Computed values

crystal  symmetry  case  theory  theoretical band gap [eV]
TlInF3  C2/m  (110) surface, 4.2 Å film  r2SCAN  3.63